trigonal CaMg2N2(0001)/hexagonal AlN(0001)A by r²SCAN+rVV10 -> work of separation (WoS) 2.41 J/m2, shortest distance across the interface 1.94 Å, interface dipole -0.209 eV
cubic ZnSe(110)/rhombohedral BaTiO3(11-20) by r²SCAN+rVV10 -> work of separation (WoS) 1.04 J/m2, shortest distance across the interface 2.01 Å, interface dipole 1.86 eV
Hf3Ti3BeGe2 (space group P-62m) by r²SCAN -> magnetization M 0.00 Bohr magnetons per atom
cubic HfN(100)/monoclinic Ni3Sn4(100) by r²SCAN+rVV10 -> shortest distance across the interface 1.89 Å, Φ(HfN) − Φ(Ni3Sn4) -2.29 eV
Fm-3m NaCl(110) on P-4m2 CdZnTe2(100) [zincblende (110)], fit 2 by r²SCAN+rVV10 -> work of separation (WoS) 0.207 J/m2, shortest distance across the interface 2.77 Å, interface dipole -0.467 eV
Ca2N–single-layer phosphorene interface by r²SCAN+rVV10 with HSE06 band edges (remark: the sheet didn't stay whole; this method failed a lab check: a barrier's change between two contacts, against spectra) -> barrier height ΦBn 0.338 eV, barrier height ΦBp 1.18 eV
CsCl-type HoRh(100)/cubic AlSb(100), fit 2 by r²SCAN+rVV10 -> shortest distance across the interface 2.38 Å, interface dipole -0.984 eV
cubic Li2S(110)/cubic GaAs(110) interface by r²SCAN+rVV10 with HSE06 band edges -> valence-band edge of Li2S above that of GaAs -2.28 eV, conduction-band edge of Li2S above that of GaAs 0.738 eV